Simulation summary

CdMg6S7 in R3m by GGA-PBEsol -> elastic constant C13 39.86 GPa, elastic constant C33 94.30 GPa, elastic constant C44 15.64 GPa, Poisson's ratio (Hill average) 0.359, longitudinal speed of sound in a polycrystal 5.729 km/s, transverse speed of sound in a polycrystal 2.683 km/s
ordered Ge<sub>0.75</sub>Si<sub>0.25</sub> in P-4m2, under uniaxial strain of +1.5% in the [001] direction by Tersoff (force field) -> energy relative to the unstrained cell 1.725 meV/atom, uniaxial stress, positive in tension 1.684 GPa
CsInTe<sub>2</sub> in I-4m2 by GGA-PBEsol -> electron effective mass 0.13 electron masses
GaAlNP in P3m1 by r²SCAN-L -> calculated band gap 0.00 eV
InGa3Te3S in P3m1, at 2 GPa by GLLB-SC -> calculated band gap 0.78 eV
Cd<sub>5</sub>ZnS<sub>4</sub>Se<sub>2</sub> in Cm by HSE06 -> lattice constant a 21.70 Å, lattice constant b 4.156 Å, lattice constant c 6.811 Å, density 4.939 g/cm³, mean distance to the nearest neighbour 2.504 Å, β of the conventional cell 90.10 °
Rh<sub>4</sub>PtAl<sub>5</sub> in P4/mmm by N12 -> volume 13.4 Å³ per atom
CoAl3 in Cmcm by HSE06 (remark: without LO-TO splitting) -> highest zone-center phonon 434 cm⁻¹